DFT results

InGeS [R-3m] was studied in r2SCAN+rVV10, where its mh* along the heaviest direction equals 1.47 mₑ, its splitting between the top two valence bands at the VBM equals 0.14 eV, its smallest vertical gap to the next band up among states near the conduction band edge equals 1.15 eV, its smallest separation ΔE_min to the next band for near-edge hole states equals 0.04 eV, its energy of the lowest opposite-spin conduction state above the conduction band minimum equals 0.00 eV and its magnitude of the exchange splitting of the valence band edge equals 0.00 eV. CaSnS2 [I41/amd] was studied in r²SCAN, where its mh* along the heaviest direction equals 2.86 mₑ, its splitting between the top two valence bands at the VBM equals 0.29 eV, its smallest vertical gap to the next band up among states near the conduction band edge equals 0.00 eV, its smallest separation ΔE_min to the next band for near-edge hole states equals 0.00 eV and its average effective mass of the heavier carrier (r2SCAN) equals 0.24 mₑ. Within r2SCAN+rVV10, rhombohedral GST124 is found to have a mh* along the heaviest direction of 0.64 mₑ, a splitting between the top two valence bands at the VBM of 1.22 eV, a smallest vertical gap to the next band up among states near the conduction band edge of 0.00 eV, a smallest separation ΔE_min to the next band for near-edge hole states of 0.70 eV and a p-type Nv*K* of 1.3. Within r²SCAN, perovskite CrTlO3 is found to have a mh* along the heaviest direction of 8.07 mₑ, a splitting between the top two valence bands at the VBM of 0.06 eV, a smallest vertical gap to the next band up among states near the conduction band edge of 1.65 eV, a smallest separation ΔE_min to the next band for near-edge hole states of 0.00 eV, an energy of the lowest opposite-spin conduction state above the conduction band minimum of 0.00 eV and a magnitude of the exchange splitting of the valence band edge of 0.00 eV. Within r2SCAN+rVV10, mercurous tungstate (Hg2WO4) [C2/c] is found to have a mh* along the heaviest direction of 1.17 mₑ, a splitting between the top two valence bands at the VBM of 1.00 eV, a smallest vertical gap to the next band up among states near the conduction band edge of 0.04 eV, a smallest separation ΔE_min to the next band for near-edge hole states of 0.79 eV, an energy of the lowest opposite-spin conduction state above the conduction band minimum of 0.00 eV and a magnitude of the exchange splitting of the valence band edge of 0.00 eV. Within r²SCAN, NaSbS2 [R-3m] is found to have a mh* along the heaviest direction of 2.07 mₑ, a density of states effective mass of holes mdh of 6.18 mₑ, a splitting between the top two valence bands at the VBM of 1.52 eV and a smallest separation ΔE_min to the next band for near-edge hole states of 1.32 eV. pyrochlore thallium niobate was studied in r²SCAN, where its mh* along the heaviest direction equals 1.07 mₑ, its splitting between the top two valence bands at the VBM equals 0.00 eV, its smallest vertical gap to the next band up among states near the conduction band edge equals 2.47 eV, its smallest separation ΔE_min to the next band for near-edge hole states equals 0.00 eV, its energy of the lowest opposite-spin conduction state above the conduction band minimum equals 0.00 eV and its magnitude of the exchange splitting of the valence band edge equals 0.00 eV. Within r²SCAN, HfCuNaSe2S [Cmcm] is found to have a mh* along the heaviest direction of 4.67 mₑ, a splitting between the top two valence bands at the VBM of 0.35 eV, a smallest vertical gap to the next band up among states near the conduction band edge of 0.06 eV, a smallest separation ΔE_min to the next band for near-edge hole states of 0.27 eV, an energy of the lowest opposite-spin conduction state above the conduction band minimum of 0.00 eV and a magnitude of the exchange splitting of the valence band edge of 0.00 eV.